Simulation summary

Q: What does DFT (r2SCAN) give for NbMo3Co8 in P-4m2 (remark: doubtful: it includes the strain energy of another functional's geometry)?
A: The energy of mixing from NbCo2 and MoCo2 in the Fd-3m structure is -25.73 meV/atom.